Calculated properties

[HSE06@PBE] Rb2CaSnCl6 [R3], Sr substituting for Rb (site 1 of 2), 1 in 6: theoretical widest gap near the Fermi level = 2.098 eV, theoretical gap between filled and empty levels = 1.929 eV, net spin moment of the cell = 1 μB, largest spin moment on one atom = 0.259 μB
[r2SCAN+D3(BJ)] In2GaP3 [I-4m2], (100) surface, 4.0 Å film: electron affinity = 3.73 eV
[rev-vdW-DF2] TiPtSe2Te2 [Pm, #6], P_Se (next to 1 Pt and 2 Ti), 1/8 substitution: substitution energy = 0.87 eV
[LDA] MgIr2O4 [Fd-3m, #227], V_O^{0}, 28-atom host supercell, chemical potentials taken from the elemental phases (remark: doubtful: it includes the strain energy of another functional's geometry): formation energy = 3.39 eV
[PBE] BaSrO2 [R-3m], (11-20) surface, 9.6 Å film: surface energy = 0.93 J/m²
[PW91] palladium (001) surface, 15.5 Å thick film: density of states within about 0.2 eV of the Fermi level = 2.146 states/eV per atom
[WC] metallic silver, Pd_Ag, 1/27 substitution (remark: doubtful: it includes the strain energy of another functional's geometry): substitution energy = -0.11 eV
[PBE] wurtzite InSb [P63mc], (11-20) surface, 9.4 Å film: mean distance to the nearest neighbour = 2.847 Å, distance between the film's outermost nuclei = 7.557 Å, shortest distance between two atoms = 2.832 Å